Simulation summary

Calculations on an SnS-type monolayer of SnTe (at +4% strain along the zigzag axis with the other axis held, relaxed from a polar start) with r²SCAN+rVV10 (remark: not checked against measurements; another form is lower than the polar one) yield a shortest Sn-Te distance (Sn with 5 neighbors) of 2.89 Å and a longest Sn-Te distance (Sn with 5 neighbors) of 3.48 Å.